Simulation summary

LaNi2Si2 in I4/mmm, (100) surface, slab thickness = 6.1 Å | GGA-PBE | calculated band gap 0.00 eV
ZrMoSe4 in P-6m2, neutral Zr antisite on the Mo site (Zr_Mo), 24 atoms/cell | r²SCAN+rVV10 | density of states within about 0.4 eV of the Fermi level 0.388 states/eV per atom